First-principles data

[PET-OMat-S (machine-learned potential)] Pb2ScNbO6 [P4/mmm]: lowest optical phonon at the zone centre (negative if imaginary) = -202.3 cm⁻¹
[SOGGA] Rb2CdCl2Br2 [I4/mmm, tetragonal]: energy of formation = -1.55 eV per atom
[M08-SO] NaGaP2Se3S3 [P1, triclinic]: computed smallest direct gap = 4.619 eV
[rigid-ion Morse (force field)] Sn3GeO8 [P-4m2, tetragonal], at a pressure of 2.5 GPa (remark: without LO-TO splitting): top optical phonon = 848 cm⁻¹
[r2SCAN meta-GGA] Gd3ScO [Pm-3m, cubic], biaxially strained by -2.4% in the (001) plane (remark: not the ground state): density of states within about 0.2 eV of the Fermi level = 0.964 states/eV per atom, spin polarisation near the Fermi level = 9.18 %, largest spin moment on one atom = 7.272 μB, energy relative to the unstrained cell = 9.074 meV/atom, mean in-plane stress, positive in tension = -2.525 GPa
[r2SCAN meta-GGA] PdPtAg10 [C2/m, monoclinic]: energy of formation = -0.04 eV per atom
[DFT-LDA] RuRh2 [Immm, orthorhombic]: density of states within about 0.2 eV of the Fermi level = 0.956 states/eV per atom, mean Fermi velocity = 4.956 10⁵ m/s
[MACE-MPA-0 (machine-learned potential)] Sr2AgSb [R-3m, rhombohedral]: bulk modulus = 27 GPa
[rVV10] Cu2TeBr6 [R-3, rhombohedral]: elastic constant C33 = 25.91 GPa, elastic constant C44 = 5.29 GPa, Poisson's ratio (Hill average) = 0.325
[DFT (PBEsol)] infinite-layer SrCuO2 [P4/mmm], +0.75% uniaxial strain along [100]: volume = 13.0 Å³ per atom
[MACE-MPA-0 (machine-learned potential)] VCr3SeS5 [P1, triclinic] (remark: not the ground state): energy of formation = -0.72 eV per atom
[DFT-LDA] Ba3Lu2S6 [I4/mmm, tetragonal]: mean electron mass = 0.87 electron masses